{"formula": "rhombohedral MgC2S2O6F6", "sg": "R-3", "case": "hole transport", "xc": "r2SCAN+SOC", "remark": "The holes are so heavy that they may hop rather than move in bands, which the calculation assumes", "thermoelectric power at 900 K and a carrier density of 1e+18 cm⁻³ [μV K⁻¹]": 885, "thermoelectric power at 900 K and a carrier density of 1e+19 cm⁻³ [μV K⁻¹]": 686, "thermoelectric power at 900 K and a carrier density of 1e+20 cm⁻³ [μV K⁻¹]": 488, "thermoelectric power at 900 K and a carrier density of 1e+21 cm⁻³ [μV K⁻¹]": 286}
{"formula": "monoclinic Pb2CdO2Cl2", "sg": "C2/m", "case": "hole transport", "xc": "r2SCAN+SOC", "maximum power factor divided by relaxation time at 300 K [×10¹⁰ W/(m K² s)]": 5.8, "maximum power factor divided by relaxation time at 600 K [×10¹⁰ W/(m K² s)]": 16, "maximum power factor divided by relaxation time at 900 K [×10¹⁰ W/(m K² s)]": 23}
{"formula": "hexagonal Mn5Ge3", "sg": "P63/mcm", "xc": "r2SCAN", "one-dimensional rms displacement of Mn atoms at 298 K [angstrom]": 0.082, "one-dimensional rms displacement of Ge atoms at 298 K [angstrom]": 0.074}
{"formula": "orthorhombic BaAg2GeS4", "sg": "I222", "xc": "r2SCAN", "avg. on-site spring constant k of Ag [N/m]": 53, "avg. on-site spring constant k of Ba [N/m]": 57, "avg. on-site spring constant k of Ge [N/m]": 257, "avg. on-site spring constant k of S [N/m]": 121}